r2SCAN+rVV10 gives a sheet of MoSSe (+1.5% uniaxial strain in its plane, at right angles to a shortest lattice vector, other dimensions held) (remark: doubtful) an ionization potential of 6.23 eV.
DFT (PBE) gives a sheet of GeS4Sn an ionization potential of 6.57 eV.